## La2YLuO6 (space group P3m1), neutral O vacancy (next to 3 La and 1 Y), 30-atom cell
HSE06@PBE results
calculated width of the largest electronic gap close to E_F: 4.133 eV
calculated HOMO-LUMO gap: 1.323 eV